First-principles data

At the r2SCAN + T-matrix and Boltzmann transport level, C on O's site in rutile GeO2 (P42/mnm) (charge -1, 1 unpaired electron, no free-carrier scattering, 1e20 defects/cm³, averaged over directions) (remark: this method missed its lab check on dopants that give free carriers; the defect's scattering is probably a little low; leaves out scattering by the defect's spin or reorientation) shows a lattice thermal conductivity κL at 300 K including only the force-constant perturbation of the defect of 48.9 W/m-K.